Simulation summary

Compound & System & Theory & Remark & Result \\
\hline
amorphous SiO2 film surface with an areal OH density of 4.1/nm² & bis(cyclopentadienyl)nickel adsorbed, 1.45 nm² surface unit cell & transition-state theory on HSE06-D3(BJ)//r2SCAN+rVV10 & not checked against measurements; one patch of a glass that a learned potential made; the slab has a lower form & Arrhenius activation energy for molecular desorption (250 °C) 0.82 eV; decadic logarithm of the molecular desorption rate constant in s⁻¹ at 150 °C 6.5; decadic logarithm of the molecular desorption rate constant in s⁻¹ at 250 °C 8.4; decadic logarithm of the molecular desorption rate constant in s⁻¹ at 350 °C 9.7; decadic logarithm of the molecular desorption rate constant in s⁻¹ at 450 °C 10.5 \\
β-Si3N4(0001) with surface group densities of 6.0 nm⁻² (OH) and 6.0 nm⁻² (NH) & (benzene)(1,3-cyclohexadiene)ruthenium adsorbed, cell footprint 1.50 nm², gas pressure set to 10 Pa & transition-state theory on rev-vdW-DF2//r2SCAN+rVV10 & not checked against measurements; the slab has a lower form & log10(θ) at adsorption-desorption equilibrium for the intact molecule, 250 °C, reactions ignored -9.1 \\
TiN(100) (clean surface) & reaction NiCp2 → Ni(C5H5)* + C5H5* (NiCp2 = bis(cyclopentadienyl)nickel) at a full inhibitor layer of butanethiol (bound by BuSH → C4H9S* + ½ H2; 5.6 per nm²), less one molecule per cell,, cell footprint 1.78 nm², gas pressure set to 10 Pa & transition-state theory on r2SCAN+rVV10 & not checked against measurements; from a constrained structure, not a true saddle; the final products' energy is unknown; the inhibitors move aside, over an unknown barrier; the reference layer relaxed to a lower form; with estimated vibrations & common logarithm of the net per-site reaction rate in s⁻¹ at 150 °C, competition from other reactions ignored -46.7; common logarithm of the net per-site reaction rate in s⁻¹ at 250 °C, competition from other reactions ignored -37.8; common logarithm of the net per-site reaction rate in s⁻¹ at 350 °C, competition from other reactions ignored -31.6 \\
clean Ru(0001) & reaction [C4H9S]* + Al(iBu)3 → iBu* + [C4H9S]Al(iBu)2 (Al(iBu)3 = triisobutylaluminium) at a full inhibitor layer of butanethiol (bound by BuSH → C4H9S* + ½ H2; 5.7 per nm²), cell footprint 1.57 nm², gas pressure set to 10 Pa & transition-state theory on rev-vdW-DF2//r2SCAN+rVV10 & not checked against measurements; a surface atom is drawn up, over an unknown barrier; an inhibitor lifts off the surface, over an unknown barrier; from a constrained structure, not a true saddle; the final products' energy is unknown; with estimated vibrations & common logarithm of the net per-site reaction rate in s⁻¹ at 150 °C, competition from other reactions ignored -59.3; common logarithm of the net per-site reaction rate in s⁻¹ at 250 °C, competition from other reactions ignored -48.5; common logarithm of the net per-site reaction rate in s⁻¹ at 350 °C, competition from other reactions ignored -41.1 \\
bare C54-TiSi2(001) & reaction C5H4N* + H2O → pyridine + OH* at a full inhibitor layer of pyridine (bound by pyridine → C5H4N* + H*; 3.8 per nm²), 1.57 nm² cell & RPBE//r2SCAN+rVV10 & r2SCAN+rVV10 missed its lab check on layers' densities and losses; other bonds change too; the slab has a lower form & reaction energy to the adsorbed products, relative to the separated reactants -1.60 eV; overall reaction energy, separated reactants to separated products -1.39 eV; gaseous product desorption energy 0.21 eV \\
aminated monoclinic HfO2(001), with 3.8 bridging NH2 and 3.8 bridging OH per nm² & reaction N-H* + HfCl4 → N-HfCl3* + HCl, 1.06 nm² cell & ωB97M-V//r2SCAN+rVV10 & r2SCAN+rVV10 missed its lab check on barriers; the slab has a lower form & Ea from the adsorbed state 1.54 eV; energy of the transition state with respect to the separated reactants -1.06 eV \\
clean Cu(111) & reaction AlHMe2 → AlMe2* + H* (AlHMe2 = hydridodimethylaluminium) at a full inhibitor layer of butanethiol (bound by BuSH → C4H9S* + ½ H2; 6.1 per nm²), 1.48 nm² surface unit cell & r2SCAN+rVV10 & - & interatomic distance between the reacting aluminum and hydrogen atoms at the transition state 2.18 Å; interatomic distance between the reacting aluminum and copper atoms at the transition state 2.87 Å; interatomic distance between the reacting hydrogen and copper atoms at the transition state 2.62 Å \\
amorphous TiO2 with 4.1 OH per nm², carrying the product of O-H* + RuCpEt(CO)2 → O-Ru(C5H5)(CO)2* + C2H6 & H2 adsorbed, 1.46 nm² cell & r2SCAN+rVV10 & one patch of a glass that a learned potential made & closest H···Ti contact, H of the molecule to Ti of the surface 3.33 Å; q_Bader of the adsorbed molecule 0.00 e \\
clean W(110) & MoCl5 adsorbed on a full inhibitor layer of benzenethiol (bound by PhSH → C6H5S* + ½ H2; 2.0 per nm²), cell footprint 1.48 nm², gas pressure set to 10 Pa & transition-state theory on r2SCAN+rVV10 & not checked against measurements; the inhibitors move aside, over an unknown barrier; with estimated vibrations & log10(θ) at adsorption-desorption equilibrium for the intact molecule, 400 °C, reactions ignored 0.0 \\
amorphous MoO3 with 4.1 OH per nm² (a model of molybdenum's native oxide) & (2,4-dimethylpentadienyl)(ethylcyclopentadienyl)ruthenium adsorbed, 1.46 nm² cell & r2SCAN+rVV10 & not checked against measurements; an electron probably moves on adsorption; its electronic state is in doubt; one patch of a glass that a learned potential made; the adsorbed molecule is an ion & E_ads of the molecule (negative = bound) -1.75 eV \\
clean distorted cubic-phase TaN(100) & reaction [C6H5N]H* + MoO2Cl2 → [C6H5N]MoO2Cl* + HCl at a full inhibitor layer of aniline (bound by aniline → C6H6N* + ½ H2; 3.9 per nm²), 1.54 nm² surface unit cell & rev-vdW-DF2//r2SCAN+rVV10 & not checked against measurements; from a constrained structure, not a true saddle; its electronic state is in doubt; the adsorbed precursor is ionized, so this holds only at about one per cell; the ideal slab's distortion is peculiar to this cell & Ea from the adsorbed state 2.76 eV \\
amorphous WO3 surface bearing 4.1 OH groups per square nanometer, a model of the native oxide on W metal & reaction O-H* + MoO2Cl2 → O-MoO2Cl* + HCl at a full inhibitor layer of butylphosphonic acid (bound by BuPO3H2 + OH* → PC4H10O3* + H2O; 1.4 per nm²), less one molecule per cell,, 1.46 nm² surface unit cell & HSE06-D3(BJ)//r2SCAN+rVV10 & not checked against measurements; one patch of a glass that a learned potential made & reaction energy to the adsorbed products, relative to the separated reactants -0.44 eV; overall reaction energy, separated reactants to separated products -0.28 eV \\
clean Co(0001) & reaction C5H14NSi* → CH3* + C4H11NSi* at a full inhibitor layer of (dimethylamino)trimethylsilane (bound by SiMe3(NMe2) → SiC5H14N* + ½ H2; 2.0 per nm²), 1.47 nm² surface unit cell & transition-state theory on r2SCAN+rVV10 & this method missed its lab check on layers' densities and losses; faster ways of decomposing weren't searched; the product can fall back, so it assumes a further step that takes 1 s; the products may lie far above their lowest places; with estimated vibrations & common logarithm of the net per-site reaction rate in s⁻¹ at 150 °C, competition from other reactions ignored -1.1; common logarithm of the net per-site reaction rate in s⁻¹ at 250 °C, competition from other reactions ignored -1.1; common logarithm of the net per-site reaction rate in s⁻¹ at 350 °C, competition from other reactions ignored -1.1; common logarithm of the net per-site reaction rate in s⁻¹ at 450 °C, competition from other reactions ignored -1.1 \\
bare Ta(110) & reaction RuO4 → Ru* + O* + O* + O* + O* (in which further bonds part too), 1.23 nm² cell, gas at 10 Pa & transition-state theory on rev-vdW-DF2//r2SCAN+rVV10 & this method missed its lab check on sticking probabilities; a higher saddle may lie on the way; a lower, reacted state exists; a structure isn't fully relaxed; other bonds change too & log10 of the reverse rate constant in s⁻¹ at 250 °C -11.5; log10 of the fraction of impinging molecules that react at 250 °C 0.0 \\
AlN(0001), with NH2 on three in four of the top Al atoms and NH3 on the rest, carrying the product of Ru(PhEt)(Et-chd) → Ru(PhEt)* + Et-chd & reaction Ru(PhEt)* + H2 → RuH(PhEt·H)*, 1.00 nm² surface unit cell & r2SCAN+rVV10 & a structure isn't fully relaxed; the path runs on past a lower product; the polar slab has an unscreened field; the precursor's own reaction is doubtful & length of the new H-C bond in the product 1.10 Å; length of the new Ru-H bond in the product 1.60 Å \\
wurtzite CoO(0001) with 5.7 bridging OH per nm² (a model of cobalt's native oxide) & reaction MoO2Br2 → MoO2Br* + Br* (with one of the surface's O pulled off it and onto the Mo in the product's settled form), 1.40 nm² cell & optB88-vdW//r2SCAN+rVV10 & r2SCAN+rVV10 missed its lab check on barriers; a lower path may exist; an unconfirmed saddle; this method nearly closes the oxide's gap & energy of the transition state with respect to the separated reactants -1.94 eV \\
amorphous InGaZnO4 with 6.9 OH per nm² & bis(cyclopentadienyl)ruthenium adsorbed, 1.16 nm² cell, gas at 10 Pa & transition-state theory on optB88-vdW//r2SCAN+rVV10 & not checked against measurements; one patch of a glass that a learned potential made; the slab has a lower form & log10(θ) at adsorption-desorption equilibrium for the intact molecule, 250 °C, reactions ignored -3.2 \\
Si(100) (2×1) reconstructed surface with every dimer atom capped by one Cl & reaction Cl* + HfCp(NMe2)3 → NMe2* + Hf(C5H5)Cl(NMe2)2 (HfCp(NMe2)3 = (cyclopentadienyl)tris(dimethylamido)hafnium), cell footprint 1.18 nm², gas pressure set to 10 Pa & transition-state theory on HSE06-D3(BJ)//r2SCAN+rVV10 & r2SCAN+rVV10 missed its lab check on sticking probabilities; a lower path may exist & log10 of the reverse rate constant in s⁻¹ at 250 °C -8.5; log10 of the fraction of impinging molecules that react at 250 °C -15.7 \\
OH-terminated disordered RuO2 layer on Ru(0001) at 3.8 OH/nm², modelling native ruthenium oxide & reaction O-H* + Hf(NMe2)4 → O-Hf(NMe2)3* + HNMe2 (Hf(NMe2)4 = tetrakis(dimethylamido)hafnium) at a full inhibitor layer of butanethiol (bound by BuSH + OH* → C4H9S* + H2O; 3.8 per nm²), less one molecule per cell,, 1.57 nm² surface unit cell & r2SCAN+rVV10 & not checked against measurements; its electronic state is in doubt; one patch of a glass that a learned potential made; the reference layer relaxed to a lower form & reaction energy to the adsorbed products, relative to the separated reactants -0.98 eV \\
Si0.5Ge0.5(100)-(2×1):H (1 H per dimer atom) & reaction Si-H* + SiH3Cl → Si-SiH3* + HCl, cell footprint 1.22 nm², gas pressure set to 10 Pa & transition-state theory on r2SCAN+rVV10 & this method missed its lab check on sticking probabilities; one random arrangement of the alloy; with estimated vibrations & common logarithm of the net per-site reaction rate in s⁻¹ at 150 °C, competition from other reactions ignored -17.1; common logarithm of the net per-site reaction rate in s⁻¹ at 250 °C, competition from other reactions ignored -13.5; common logarithm of the net per-site reaction rate in s⁻¹ at 350 °C, competition from other reactions ignored -11.0; common logarithm of the net per-site reaction rate in s⁻¹ at 450 °C, competition from other reactions ignored -9.2 \\
amorphous Al2O3 film surface with an areal OH density of 7.2/nm² & reaction MoF6 → MoF5* + F* at a full inhibitor layer of (dimethylamino)trimethylsilane (bound by SiMe3(NMe2) + H* → SiC3H9* + C2H7N; 2.7 per nm²), 1.11 nm² surface unit cell & r2SCAN+rVV10 & not checked against measurements; one patch of a glass that a learned potential made; the slab has a lower form & shift of the transition-state energy by the inhibitor, inhibited less uninhibited surface, each at its best site 2.65 eV \\
H-terminated 4H-SiC(0001) (one H per surface Si atom) & reaction Si-H* + Hf(NEtMe)4 → Si-NEtMe* + HfH(NEtMe)3 (Hf(NEtMe)4 = tetrakis(ethylmethylamido)hafnium), cell footprint 1.56 nm², gas pressure set to 10 Pa & transition-state theory on r2SCAN+rVV10 & this method missed its lab check on sticking probabilities; a lower path may exist; on the hexagonally stacked one of this polytype's two terraces; with estimated vibrations & common logarithm of the net per-site reaction rate in s⁻¹ at 150 °C, competition from other reactions ignored -30.1; common logarithm of the net per-site reaction rate in s⁻¹ at 250 °C, competition from other reactions ignored -25.3; common logarithm of the net per-site reaction rate in s⁻¹ at 350 °C, competition from other reactions ignored -22.0; common logarithm of the net per-site reaction rate in s⁻¹ at 450 °C, competition from other reactions ignored -19.6 \\
clean Pt(111) & reaction [C4H9O3P]H* + Hf(NMe2)4 → [C4H9O3P]Hf(NMe2)3* + HNMe2 (Hf(NMe2)4 = tetrakis(dimethylamido)hafnium) at a full inhibitor layer of butylphosphonic acid (bound by BuPO3H2 → PC4H10O3* + ½ H2; 4.8 per nm²), cell footprint 1.67 nm², gas pressure set to 10 Pa & transition-state theory on optB88-vdW//r2SCAN+rVV10 & not checked against measurements; an upper limit; with estimated vibrations & log10 of the fraction of impinging molecules that react at 250 °C 0.0 \\
Mo(110), with half a layer of O in threefold hollows (2×1) versus amorphous HfO2 with 6.7 OH per nm² & initial uptake of MoO2Cl2 with no inhibitor, precursor at 10 Pa & transition-state theory on rev-vdW-DF2//r2SCAN+rVV10 (no better than guessing on published processes) & this method missed its lab check on sticking probabilities; first steps on ideal surfaces, not a film's selectivity; one patch of a glass that a learned potential made; the limits are for a further step that takes 1 s or no time; this approach missed its lab check on selectivity; uptake on O-covered Mo may be too high & lower bound of log₁₀(rA/rB) with A = O-covered Mo and B = HfO2 at 550 °C -3.1; upper bound of the common logarithm of the ratio of the uptake rate on O-covered Mo to that on HfO2 at 550 °C 0.4 \\